First-principles data

According to vdW-DF2, HNEt2 adsorbed on bare RuAl(110) (molecular adsorption, coverage 1.00 nm⁻²) has a shortest adsorbate–surface N–Ru distance of 2.55 Å.
According to ωB97M-V//ωB97X-D3(BJ), the reactant complex of the gas-phase ligand exchange Ga(CH3)3 + Al(CH3)2Cl → Ga(CH3)2Cl + Al(CH3)3 (singlet) (remark: not checked against measurements) has a H − H(separated reactants) at 298 K of -59.4 kJ/mol.
At the r2SCAN with HSE06 band edges level, a Na_i center in zirconium(IV) oxide (P42/nmc) (remark: a lower state may be missing; a further charge may be stable) shows a highest stable charge state of 1 e and a q_min (lowest stable charge state) of 0.00 e.
According to r2SCAN+rVV10, Sr/Ti co-substituted wurtzite AlN with cation-site fractions of 4.17% Sr and 4.17% Ti (no applied stress, one SQS realization with cell contents Al44Sr2Ti2N48) (remark: this method missed its lab check) has a k_t² of 7.7 %.
According to HSE06 on r2SCAN geometries, an In atom (neighbours O at 2.10, 2.15, 2.17, 2.25, 2.27 and 2.54 Å; nearest metal Ga at 3.00 Å; 3.88 Å from the defect) at an O vacancy holding one H (charge 0; as H on metal; the missing O was bonded to 1 In, 1 Ga and 1 Zn; nearest metals Ga at 1.8 Å, Zn at 2.1 Å, In at 2.5 Å, Zn at 2.7 Å and Zn at 3.2 Å) in amorphous form of InGaZnO4 (remark: not checked against measurements; a learned potential made the glass; it may ionize in a larger cell; this method's Ga and In couplings were 30 to 70% too small in two measured radicals; the isotropic part lacks core polarization; this form is never the stable one in HSE06) has an A_iso(¹¹⁵In) of 174 MHz, a smallest-magnitude eigenvalue of the In-115 hyperfine matrix of 169 MHz, a ¹¹⁵In hyperfine coupling tensor principal component (intermediate in magnitude) of 170 MHz and a principal value of A(¹¹⁵In) with the largest magnitude of 182 MHz.
At the RPBE//rev-vdW-DF2 level, the reaction Al(CH3CH(CH2)CH3)3I* + Cu* → Al(CH3CH(CH2)CH3)2I* + Cu(CH3CH(CH2)CH3)* on Al-terminated θ-CuAl2(001) (remark: the surface itself rearranges; the saddle is only one stage's, and another may be higher; DFT didn't follow the whole path; the saddle is mainly another motion than the bond's breaking) shows an E_act vs. separately adsorbed reactants of 0.36 eV.
According to HSE06 on r2SCAN+rVV10 geometries, a 180° ferroelectric domain wall lying in the (10-10) plane of wurtzite Al0.583In0.417N (zigzag inversion domain boundary (IDB*), single random configuration of 216 sites) (remark: not checked against measurements; the path didn't fully converge) has an average barrier to domain-wall displacement by one step with the wall constrained to stay planar of 523 mJ/m².
According to PBE0-D3(BJ)//ωB97X-D3(BJ), the electron-attachment-induced fragmentation of vapor-phase BF(NH2)2 into B(NH2)2⁻ and neutral F (remark: not checked against measurements) has a thermodynamic energy threshold E_thr at 0 K of 7.11 eV.